crystal; case; method; remark; change in the ferromagnetic slab's spin magnetic moment on monolayer formation [μB per molecule]
bare Ni(111); ordered monolayer of the thiol C12H10S (R-SH → RS* + ½ H2, R = biphenyl-4-yl), 4.81 molecules per nm², 2 per cell; BEEF-vdW on rev-vdW-DF2 geometries; "not checked against measurements; uncertain by about 0.2 μB"; -0.3